Simulation summary

chalcopyrite GaAlAs2 was studied in r2SCAN+SOC, where its undoped Seebeck coefficient (900 K) equals -268 μV/K.
Within r2SCAN meta-GGA, V4AlC3 MAX phase is found to have a plasma energy (a) of 2.9 eV and a plasma energy (c) of 1.5 eV.
Zn4B6O13 (I-43m) was studied in r2SCAN meta-GGA (remark: without LO-TO splitting), where its top optical phonon equals 1085 cm⁻¹.
1T-SnSe2 was studied in r2SCAN+rVV10, where its vibrational free energy (50 K) equals 25 meV/atom, its vibrational free energy (100 K) equals 20 meV/atom, its vibrational free energy (200 K) equals -4 meV/atom, its vibrational free energy (298 K) equals -38 meV/atom, its vibrational free energy (600 K) equals -188 meV/atom and its vibrational free energy (1000 K) equals -445 meV/atom.
Conduction electrons in vacancy-ordered double perovskite Cs2PtCl6 (Fm-3m) was studied in r2SCAN+SOC, where its highest power factor over relaxation time (300 K) equals 11 ×10¹⁰ W/(m K² s), its highest power factor over relaxation time (600 K) equals 23 ×10¹⁰ W/(m K² s) and its highest power factor over relaxation time (900 K) equals 30 ×10¹⁰ W/(m K² s).
Within HSE06+SOC, holes in Ca2Ta2O7 (Fd-3m) is found to have a highest power factor over relaxation time (300 K) of 15 ×10¹⁰ W/(m K² s), a highest power factor over relaxation time (600 K) of 24 ×10¹⁰ W/(m K² s) and a highest power factor over relaxation time (900 K) of 25 ×10¹⁰ W/(m K² s).
Within r2SCAN meta-GGA, B-type Sc2O3 is found to have a rms displacement along one axis at 298 K (Sc) of 0.067 Å and a rms displacement along one axis at 298 K (O) of 0.075 Å.
Within r2SCAN+SOC, conduction electrons in Ag2HgSiTeS3 (Cm) (remark: The undoped crystal's own electrons and holes change the coefficient by 10 μV/K or more up to 10¹⁸ per cm³ at 600 K and up to 10¹⁹ at 900 K, and the second set's often at heavier doping and lower temperature too. Those values hang on the gap, and on giving electrons and holes the same relaxation time. r2SCAN usually makes a gap too narrow. HSE06 gives these bands a gap of 1.09 eV) is found to have a highest power factor over relaxation time (with a coefficient of at least 100 microvolt per K, 300 K) of 1.7 ×10¹⁰ W/(m K² s), a highest power factor over relaxation time (with a coefficient of at least 100 microvolt per K, 600 K) of 6.6 ×10¹⁰ W/(m K² s) and a highest power factor over relaxation time (with a coefficient of at least 100 microvolt per K, 900 K) of 28 ×10¹⁰ W/(m K² s).
Tm2O2(CN2) (P-3m1) was studied in r2SCAN meta-GGA, where its rms displacement along one axis at 298 K (Tm) equals 0.067 Å, its rms displacement along one axis at 298 K (C) equals 0.082 Å, its rms displacement along one axis at 298 K (O) equals 0.076 Å and its rms displacement along one axis at 298 K (N) equals 0.096 Å.
La2Pd2O5 (P4_2/m) was studied in r2SCAN meta-GGA, where its thermal pressure at 300 K (a) equals 3.6 MPa/K, its thermal pressure at 300 K (b) equals 3.6 MPa/K and its thermal pressure at 300 K (c) equals 3.8 MPa/K.
Within HSE06+SOC, free holes in Hg2CdZnS4 (I-42m) is found to have a highest power factor over relaxation time (300 K) of 13 ×10¹⁰ W/(m K² s), a highest power factor over relaxation time (600 K) of 42 ×10¹⁰ W/(m K² s) and a highest power factor over relaxation time (900 K) of 73 ×10¹⁰ W/(m K² s).
Within r2SCAN+rVV10, CaSb2F8 (C2/m) is found to have a highest mode slope of 6.8 cm-1/GPa, a highest mode Gruneisen parameter of 0.40, a least Gruneisen parameter of modes from 50 cm-1 of -1.8 and a bulk modulus of 32 GPa.
Within r2SCAN+SOC, electrons in Zn3SeS2 (Cc) is found to have a Seebeck coefficient at 300 K (doping 1e+18 per cm³) of -270 μV/K, a Seebeck coefficient at 300 K (doping 1e+19 per cm³) of -104 μV/K and a Seebeck coefficient at 300 K (doping 1e+20 per cm³) of -27 μV/K.
K3(SeO4)F (I4/mcm) was studied in HSE06 hybrid DFT, where its electronic permittivity equals 2.27, its refractive index equals 1.51, its birefringence equals 0.010, its reflectance below the gap equals 0.041 and its electronic polarisability equals 10.8 Å³ per formula unit.
BaIn2O4 (P21/m) was studied in r2SCAN meta-GGA, where its rms displacement along one axis at 0 K (Ba) equals 0.037 Å, its rms displacement along one axis at 0 K (In) equals 0.033 Å and its rms displacement along one axis at 0 K (O) equals 0.057 Å.
Within HSE06+SOC, free holes in beta-Si3N4 is found to have a Seebeck coefficient at 600 K (doping 1e+18 per cm³) of 653 μV/K, a Seebeck coefficient at 600 K (doping 1e+19 per cm³) of 455 μV/K, a Seebeck coefficient at 600 K (doping 1e+20 per cm³) of 262 μV/K and a Seebeck coefficient at 600 K (doping 1e+21 per cm³) of 107 μV/K.
Ba2NdCu2NbO8 (P4/mmm) was studied in r2SCAN meta-GGA, where its nearest neighbours (Nb–O) equals 1.96 Å, its nearest neighbours (Cu–O) equals 1.99 Å, its nearest neighbours (Nd–O) equals 2.50 Å and its nearest neighbours (Ba–O) equals 2.83 Å.
The O(1s) photoemission peak of WO3 (P4/nmm) was studied in HSE06 hybrid DFT, where its binding energy from the valence band top equals 527.09 eV.
Conduction electrons in Cs2S2 (Immm) was studied in r2SCAN+SOC, where its Seebeck coefficient at 300 K (doping 1e+18 per cm³) equals -507 μV/K, its Seebeck coefficient at 300 K (doping 1e+19 per cm³) equals -311 μV/K, its Seebeck coefficient at 300 K (doping 1e+20 per cm³) equals -135 μV/K and its Seebeck coefficient at 300 K (doping 1e+21 per cm³) equals -36 μV/K.
Within r2SCAN+rVV10, CaY2Te2Se2 (P2/m) (at 600 K) is found to have a lattice thermal conductivity within one 100 nm grain (a) of 1.8 W/(m K), a lattice thermal conductivity within one 100 nm grain (b) of 2.1 W/(m K) and a lattice thermal conductivity within one 100 nm grain (c) of 1.2 W/(m K).
NaLiTe (Pnma) (evaluated at temperature T = 300 K) was studied in r2SCAN+rVV10, where its median free path (heat carriers) equals 18 nm, its median speed (heat carriers) equals 1.9 km/s and its median lifetime (heat carriers) equals 11 ps.
Free holes in YAgF4 (P4/mmm) was studied in r2SCAN+SOC (remark: The holes are so heavy that they may hop rather than move in bands, which the calculation assumes), where its Seebeck coefficient at 900 K (doping 1e+18 per cm³) equals 908 μV/K, its Seebeck coefficient at 900 K (doping 1e+19 per cm³) equals 710 μV/K, its Seebeck coefficient at 900 K (doping 1e+20 per cm³) equals 511 μV/K and its Seebeck coefficient at 900 K (doping 1e+21 per cm³) equals 312 μV/K.
Within r2SCAN+U, Na2CoGeO4 (Pc) (remark: without LO-TO splitting) is found to have a top optical phonon of 771 cm⁻¹.
LiLaGe2 (Pnma) was studied in r2SCAN+SOC (remark: The undoped crystal's own electrons and holes change the coefficient by 10 μV/K or more up to 10²¹ per cm³ at 300 K, up to 10²¹ at 600 K and up to 10²¹ at 900 K, and the second set's often at heavier doping and lower temperature too. Those values, of which some even have their sign reversed, hang on the overlap, and on giving electrons and holes the same relaxation time. r2SCAN can close a real gap. HSE06 gives these bands no gap), where its undoped Seebeck coefficient (300 K) equals 5 μV/K, its undoped Seebeck coefficient (600 K) equals 4 μV/K and its undoped Seebeck coefficient (900 K) equals -5 μV/K.
Within HSE06+SOC, electrons in Cu2CdSnSe3S (Cm) is found to have a Seebeck coefficient at 900 K (doping 1e+18 per cm³) of -339 μV/K, a Seebeck coefficient at 900 K (doping 1e+19 per cm³) of -184 μV/K and a Seebeck coefficient at 900 K (doping 1e+20 per cm³) of -82 μV/K.
Pr2NiO4 (P42/ncm) was studied in r2SCAN+U, where its mean on site force constant (Pr) equals 200 N/m, its mean on site force constant (Ni) equals 278 N/m and its mean on site force constant (O) equals 153 N/m.
Within r2SCAN meta-GGA, GdNiBi (F-43m) (at 600 K) is found to have a median free path (heat carriers) of 12 nm, a median speed (heat carriers) of 2.0 km/s and a median lifetime (heat carriers) of 5.8 ps.
Within r2SCAN and HSE06, Gd3CuO6 (P-1) is found to have a strongest infrared line of 315 cm-1, a strongest infrared line's intensity of 1472 km/mol, a total infrared intensity of 7342 km/mol and a highest polar longitudinal frequency of 677 cm-1.
CuZn2AlTe4 (I-42m) was studied in r2SCAN+rVV10, where its isochoric specific heat at 298 K equals 0.259 J/(g K).
BaSrMgTe3 (Pnma) (evaluated at temperature T = 600 K) was studied in r2SCAN+rVV10, where its lattice thermal conductivity equals 0.57 W/(m K), its isotopically pure lattice thermal conductivity equals 0.58 W/(m K), its lattice thermal conductivity in 100 nm grains equals 0.53 W/(m K), its lattice thermal diffusivity equals 0.50 mm²/s, its isochoric heat capacity equals 1.16 MJ/(m³ K) and its heat capacity weighted anharmonic linewidth percent of frequency equals 4.3.
Sr2HoRuO6 (P21/c) was studied in r2SCAN meta-GGA, where its nearest neighbours (Ru–O) equals 1.96 Å, its nearest neighbours (Ho–O) equals 2.20 Å and its nearest neighbours (Sr–O) equals 2.53 Å.
SrLa2ZrO6 (R3) (evaluated at temperature T = 600 K) was studied in r2SCAN meta-GGA, where its lattice thermal conductivity equals 2.5 W/(m K), its isotopically pure lattice thermal conductivity equals 2.5 W/(m K), its lattice thermal conductivity in 100 nm grains equals 1.9 W/(m K), its lattice thermal diffusivity equals 1.0 mm²/s, its isochoric heat capacity equals 2.47 MJ/(m³ K) and its heat capacity weighted anharmonic linewidth percent of frequency equals 6.4.